First-principles data

Crystal; Space group; Case; Method; Remark; Result
hexagonal Mg2RhSi; P63/mmc; (11-20) surface plane, 10.4 Å thick film; DFT-PBEsol; -; work function 4.26 eV
tetragonal V2Au3; P4/nmm; (110) surface plane, 7.0 Å thick film; DFT-PBEsol; "not the ground state; doubtful: the cells may be in different spin or electronic states, so their differences needn't come from the stated change"; "density of states within about 0.2 eV of the Fermi level 1.099 states/eV per atom; spin polarisation near the Fermi level 19.42 %"
tetragonal Mg2MnIr5B2; P4/mbm; neutral B-on-Mn antisite, 40 atoms per supercell, pure elements as reference; DFT-r2SCAN; "not the ground state; doubtful: it includes the strain energy of another functional's geometry"; formation energy 0.75 eV
hexagonal Ba5Ag3; P63/mcm; -; DFT-HSE06; -; density of states within about 0.4 eV of the Fermi level 0.814 states/eV per atom
monoclinic YRuO4; P21/c; (001) surface plane, 3.6 Å thick film; DFT-r2SCAN; -; work function 4.86 eV
SrPdGe3; I4mm; Cd substituting for Pd, 1 in 5; optB86b-vdW; -; density of states within about 0.4 eV of the Fermi level 0.317 states/eV per atom
Rh3Bi2Se2; C2/m; -; r2SCAN+SOC; doubtful: it includes the strain energy of another functional's geometry; formation energy -0.32 eV per atom
orthorhombic Sc3Cu; Pnma; (001) surface plane, 9.0 Å thick film; DFT-r2SCAN; -; work function 3.80 eV
K2LaRuO6; Fm-3m; Ba substituting for K, 1 in 6; DFT-PBEsol; -; density of states within about 0.4 eV of the Fermi level 0.524 states/eV per atom
orthorhombic Cs2Au2SnS4; Fddd; neutral H interstitial, 36-atom simulation cell; TASK; -; "theoretical widest gap near the Fermi level 0.968 eV; theoretical gap between filled and empty levels 0.945 eV"
monoclinic CrFeSb4; P2/m; (110) surface plane, 5.5 Å thick film; PET-OMat-S (machine-learned potential); -; surface energy 0.43 J/m²
tetragonal Co5Si; P4/mmm; (110) surface plane, 3.6 Å thick film; HISS; doubtful: it includes the strain energy of another functional's geometry; surface energy 1.36 J/m²
tetragonal AuAl8; I4/mmm; -; EAM (force field); -; volume 16.7 Å³ per atom
cubic MgLaCuGa; F-43m; neutral La-on-Mg antisite, 32-atom simulation cell; DFT-r2SCAN; -; "mean outward shift of the defect site's first shell of neighbours 0.100 Å; largest shift of a host atom 0.113 Å"
two-layer pseudowollastonite (calcium metasilicate); -; -; GW (G0W0 from r2SCAN); -; "theoretical widest gap near the Fermi level 7.277 eV; theoretical gap between filled and empty levels 7.277 eV"
FeCo4Ni8; C2/m; -; CHGNet 0.3.0 (machine-learned potential); -; volume 10.8 Å³ per atom